{"formula": "W2TiSi2C5", "sg": "P3m1", "xc": "rSCAN", "remark": "doubtful: the average over energy may be far from the value at the Fermi level itself, and can even change the other way", "density of states within about 0.2 eV of the Fermi level [states/eV per atom]": 0.461}
{"formula": "TiMo5Ir2", "sg": "P-4m2", "xc": "HSE06", "density of states within about 0.2 eV of the Fermi level [states/eV per atom]": 0.556}
{"formula": "BaSrTiRuO6", "sg": "F-43m", "case": "+3% uniaxial strain along [111]", "xc": "MS-PBEl", "density of states within about 0.2 eV of the Fermi level [states/eV per atom]": 0.224, "spin polarisation near the Fermi level [%]": -99.86, "largest spin moment on one atom [μB]": 1.388}
{"formula": "MoIrO5", "sg": "Amm2", "xc": "PBEsol", "density of states within about 0.2 eV of the Fermi level [states/eV per atom]": 0.269}
{"formula": "TiWNiAl5", "sg": "P2", "xc": "LDA+SOC", "density of states within about 0.2 eV of the Fermi level [states/eV per atom]": 0.614}
{"formula": "TiSiP", "sg": "P4/nmm", "case": "+1.5% uniaxial strain along [110], other dimensions held", "xc": "PBEsol", "density of states within about 0.2 eV of the Fermi level [states/eV per atom]": 0.362, "energy relative to the unstrained cell [meV/atom]": 3.338, "uniaxial stress, positive in tension [GPa]": 5.049}
{"formula": "MgPtNiIn", "sg": "F-43m", "case": "at 8 GPa", "xc": "r2SCAN", "density of states within about 0.2 eV of the Fermi level [states/eV per atom]": 0.474, "mean Fermi velocity [10⁵ m/s]": 7.109}
{"formula": "CoHf2Si2", "sg": "C2/m", "case": "-1.5% biaxial strain in the (001) plane", "xc": "BEEF-vdW", "density of states within about 0.2 eV of the Fermi level [states/eV per atom]": 0.616}
{"formula": "AgPd3Fe", "sg": "Cmcm", "xc": "r2SCAN", "density of states within about 0.2 eV of the Fermi level [states/eV per atom]": 0.480, "spin polarisation near the Fermi level [%]": -50.61, "largest spin moment on one atom [μB]": 3.463}
{"formula": "AgBr4", "sg": "C2/m", "xc": "HSE06+D3(BJ)", "remark": "doubtful", "density of states within about 0.2 eV of the Fermi level [states/eV per atom]": 0.247}
{"formula": "CuNiBa2As2", "sg": "P-6m2", "xc": "PBEsol+SOC", "density of states within about 0.2 eV of the Fermi level [states/eV per atom]": 0.536}
{"formula": "PtW3", "sg": "Pm-3n", "xc": "vdW-DF-cx", "density of states within about 0.2 eV of the Fermi level [states/eV per atom]": 0.916}
{"formula": "In2NiIr2Zr3Mg", "sg": "Amm2", "xc": "PBEsol", "density of states within about 0.2 eV of the Fermi level [states/eV per atom]": 0.597, "shear modulus (Hill average) [GPa]": 52.97, "Young's modulus (Hill average) [GPa]": 141.6, "Poisson's ratio (Hill average)": 0.337, "longitudinal speed of sound in a polycrystal [km/s]": 4.638, "transverse speed of sound in a polycrystal [km/s]": 2.301}
{"formula": "Ru7Rh", "sg": "Fm-3m", "xc": "LDA", "density of states within about 0.2 eV of the Fermi level [states/eV per atom]": 1.018}
{"formula": "Mn3B4", "sg": "Immm", "case": "at 8 GPa", "xc": "v2-sregTM", "density of states within about 0.2 eV of the Fermi level [states/eV per atom]": 0.448, "spin polarisation near the Fermi level [%]": 10.72, "largest spin moment on one atom [μB]": 2.079, "measured": "Mn3B4 (orthorhombic, Immm) at ambient pressure: ordered moment = 0.44 μB (for Mn, 4.2 K, Mn II site)"}
{"formula": "BiSn3Cu4Ba2", "sg": "P-4m2", "xc": "BLYP", "remark": "doubtful", "density of states within about 0.2 eV of the Fermi level [states/eV per atom]": 0.559}